r2SCAN gives MoP2 [C2/m] a magnetic moment per atom of 0.00 μ_B/atom. r2SCAN predicts that Tl4UO5 [I4/m] has a ΔEf of -1.82 eV atom⁻¹. rev-vdW-DF2 gives HfNI [Pmmn] a magnetic moment per atom of 0.00 μ_B/atom. HSE06 predicts that LuO(OH) [P21/m] has a calculated bandgap energy of 5.59 eV. r²SCAN+rVV10 predicts that a (1 0 1) slab of demicheleite-(Cl) (BiSCl) has an ionisation energy of 6.42 eV. r²SCAN+rVV10 gives ThP2 [Pnma] an average volume per atom of 21.8 Å3/atom. Our DFT code (PBE) with saddles predicts that polycrystalline Cu containing 0.075% Zr (grain size 200 nm, Σ5(310) boundaries) has a GB self-diffusion activation energy (solute-covered boundary) of 1.35 eV, a solute concentration in the grain interior of 0.018 at%, a segregation energy E_seg of -1.63 eV and a decimal logarithm of the life in hours of 6.40. VASP (HSE06, coarse mesh) predicts that InAs (ε = +1.2%) has a log₁₀ of the direct h-h-e Auger–Meitner coefficient Cp of -27.49 cm⁶/s and a min(ΔEΓX, ΔEΓL) of 1.19 eV.